Computed values

Crystal	Space group	System	Theory	Remark	Initial-state C 1s binding-energy shift from the perfect crystal (mean over 2 atoms 3.5 Å from the defect's centre) [eV]	Initial-state C 1s binding-energy shift from the perfect crystal (one atom 3.9 Å from the defect's centre) [eV]	Initial-state C 1s binding-energy shift from the perfect crystal (mean over 2 atoms 4.1 Å from the defect's centre, the lower in value of 2 sorts there) [eV]	Initial-state C 1s binding-energy shift from the perfect crystal (mean over 2 atoms 4.1 Å from the defect's centre, the higher in value of 2 sorts there) [eV]	Initial-state C 1s binding-energy shift from the perfect crystal (mean over 2 atoms 4.5 Å from the defect's centre) [eV]
4H-SiC	P63mc	B on C's site next to Cl on C's site, 4H polytype, charge +2, on the C site with 4 Si at 1.88 to 1.90 Å and the C site with 4 Si at 1.89 Å	r2SCAN meta-GGA	such values missed their lab check	1.08	1.02	0.38	1.07	1.00